DFT results

Formula; Symmetry; System; Functional; Remark; Surface energy per unit area [J m⁻²]
monoclinic fluoranil (C6O2F4); P21/c; (11-2) facet; r²SCAN+rVV10; -; 0.19
SrCa2Sb2; P-3m1; (0001) surface; DFT (r2SCAN); -; 0.50
CaB2C2; I4/mcm; (001) surface; r²SCAN+rVV10; may be polar; 2.05
rhombohedral Ba2CaB6O12(01-15); R-3; -; r²SCAN+rVV10; -; 0.58
orthorhombic LiCaAs(100); Pnma; -; r²SCAN+rVV10; -; 1.01
A15 Cr3Ge(310); -; non-spin-polarized; DFT (PBEsol); -; 2.98
A15 niobium-germanium(221); Pm-3n; -; DFT (r2SCAN); -; 2.07
orthorhombic zirconium digermanide (ZrGe2); Cmcm; (021) facet; DFT (r2SCAN); -; 1.11